Simulation summary

crystal  space group  case  method  remark  result
zinc-blende indium monophosphide  -  Pt_{In} center  r²SCAN+rVV10  the spin is unsure  no. of unpaired electrons for defect charge +1 0.0; no. of unpaired electrons for defect charge 0 1; no. of unpaired electrons for defect charge -2 1; on-site magnetic moment of Pt in the 0 charge state, integrated over the PAW sphere 0.30 μ_B; on-site magnetic moment of Pt in the -2 charge state, integrated over the PAW sphere 0.32 μ_B
Ge substituting for one Al atom at a depth of 4.3 Å in Al/Rh-terminated RhAl(110)  -  -  r²SCAN+rVV10 on rescaled rev-vdW-DF2 geometries  the same calculation in rev-vdW-DF2 missed its lab check on pure metals  substitutional formation energy E_form (Ge supplied by solid germanium, Al removed to solid aluminum) 1.64 eV
barium magnesium germanide BaMg2Ge2  I4/mmm, no. 139  r2SCAN-relaxed structure  DFT-r2SCAN  -  average Fermi velocity 4.89 ×10⁵ m/s
β-Si3N4(0001) with 6.0 NH2 and 6.0 NH per nm²  -  reaction N-H* + Hf(NMe2)4 → N-Hf(NMe2)3* + HNMe2 (first ligand exchange), 1.50 nm² cell  r²SCAN+rVV10  -  ZPE correction to the activation barrier, relative to the adsorbed state -0.11 eV; zero-point energy correction to the transition-state energy relative to the separated reactants -0.10 eV; ZPE contribution to the adsorption energy of the precursor state before reaction 0.01 eV; zero-point energy correction to the reaction energy from the separated reactants to the separated products 0.04 eV
amorphous ternary oxide containing indium and zinc in a mole ratio of 5 to 1  -  In atom (bonded to 6 O at 2.08 to 2.31 Å), undefected host, quenched structure no. 2  LAK on r²SCAN geometries  such values missed their lab check, which had only other elements; a learned potential made the glass  ¹¹⁵In quadrupole coupling C_Q (eQV_zz/h) -284 MHz
transition state for the gas-phase protolysis reaction SnCl2 + HCOOH → Sn(HCOO)Cl + HCl  -  along the singlet reaction coordinate  ωB97X-D3(BJ)  -  d(Sn–Cl) of the breaking bond 2.98 Å; bond order (Mayer) of the Sn–Cl bond undergoing cleavage 0.27; d(H–O) of the breaking bond 1.69 Å; bond order (Mayer) of the H–O bond undergoing cleavage 0.06; incipient Sn–O bond distance 2.14 Å; forming-bond Sn-O Mayer BO 0.70
amorphous In-Ga-Zn oxide (In:Ga:Zn = 1:4:1)  -  O atom (bonded to 2 In and 1 Ga; 3.07 Å from the defect) at interstitial H (charge +1; as a hydroxyl; nearest metals In at 2.4 Å, Ga at 2.5 Å, Ga at 2.6 Å, Ga at 2.8 Å and Ga at 3.0 Å)  DFT-r2SCAN  such values missed their lab check; a learned potential made the glass  ¹⁷O quadrupolar coupling constant C_Q 5.27 MHz; ηQ 0.43
step in which adsorbed WBr5 and adsorbed Zn react to give adsorbed WBr4 and adsorbed ZnBr on W(110)  -  -  harmonic transition-state theory on RPBE//rev-vdW-DF2  only an estimate, as no saddle converged  log10 of the site-normalized forward rate constant in s⁻¹ at unit coverages, 200 °C 9.6; log10 of the site-normalized forward rate constant in s⁻¹ at unit coverages, 300 °C 10.2; log10 of the site-normalized forward rate constant in s⁻¹ at unit coverages, 400 °C 10.5; log10 kb (s⁻¹ per site, unit coverages) at 300 °C 4.8
bare (0001) face of cobalt  -  reaction MoO2Br2 → MoO2Br* + Br*, 0.84 nm² surface unit cell, gas-phase pressure of 10 Pa  transition-state theory on optB88-vdW//r²SCAN+rVV10  r2SCAN+rVV10 missed its lab check on sticking probabilities; the adsorbed molecule has a nearly broken bond; the product can fall back, so it assumes a further step that takes 1 s  lg(r_net / s⁻¹) per site, competing pathways excluded, T = 150 °C 3.6; lg(r_net / s⁻¹) per site, competing pathways excluded, T = 250 °C 2.9; lg(r_net / s⁻¹) per site, competing pathways excluded, T = 350 °C 2.4; lg(r_net / s⁻¹) per site, competing pathways excluded, T = 450 °C 2.0
isolated Fe⁰–Cd⁰ atom pair  -  lowest potential curve found, separated-atom asymptote set to zero  scalar-relativistic Hartree-Fock  not checked against measurements  interaction energy ΔE_int at 0.7 Å 591.1 eV; interaction energy ΔE_int at 0.8 Å 354.5 eV; interaction energy ΔE_int at 0.9 Å 225.6 eV; interaction energy ΔE_int at 1 Å 148.4 eV; interaction energy ΔE_int at 1.1 Å 99.41 eV; interaction energy ΔE_int at 1.2 Å 67.78 eV
isolated P⁰–Hf⁰ atom pair  -  lowest electronic state found, unrestricted calculation  scalar-relativistic r²SCAN  -  excess of α over β electrons at an interatomic distance of 1.2 Å 3; excess of α over β electrons at an interatomic distance of 1.6 Å 1; excess of α over β electrons at an interatomic distance of 1.8 Å 1; excess of α over β electrons at an interatomic distance of 2 Å 1
OH-terminated amorphous SiO2 (4.1 OH nm⁻²)  -  reaction O-[C3H9Si]* + Hf(MeCp)2Me(OMe) → O-Hf(MeCp)2(OMe)* + [C3H9Si]Me (Hf(MeCp)2Me(OMe) = methoxo(methyl)bis(methylcyclopentadienyl)hafnium) at a full inhibitor layer of (dimethylamino)trimethylsilane (bound by SiMe3(NMe2) + H* → SiC3H9* + C2H7N; 2.8 per nm²), less one molecule per cell,, A = 1.45 nm² per cell  HSE06-D3(BJ)//r²SCAN+rVV10  not checked against measurements; a spectator ligand has slipped on or left its metal; one patch of a glass that a learned potential made; the slab has a lower form  energy of the adsorbed products relative to the separated reactants 0.46 eV